Calculated properties

barium titanium ruthenium oxide (Ba2TiRuO6) (P4/mmm, no. 123), -1% biaxial strain in the (001) plane | WC (remark: doubtful) | net magnetization: 0.00 μB/atom
Fe7Ni intermetallic (Im-3m, no. 229), +1.6% biaxial strain in the (111) plane | DFT-PBEsol | net magnetization: 2.38 μB/atom
Ru2CoNi intermetallic (P3m1, no. 156) | DFT-PBEsol | net magnetization: 0.49 μB/atom
lanthanum cobalt tin oxide (La2CoSnO6) (Fm-3m, no. 225), at 5 GPa | DFT-PBE | net magnetization: 0.01 μB/atom
calcium nickel platinum oxide (Ca7NiPt2O12) (R32, no. 155) | PBE+U | net magnetization: 0.09 μB/atom
Co9PtNi2 intermetallic (P4/mmm, no. 123), +4.5% biaxial strain in the (001) plane | DFT (LDA) | net magnetization: 1.37 μB/atom
Co5Ag6Cu (P3m1) | DFT-PBEsol | net magnetization: 0.75 μB/atom
Co2Ge (Pnma), -2.25% uniaxial strain along [100] | DFT (LDA) | net magnetization: 0.46 μB/atom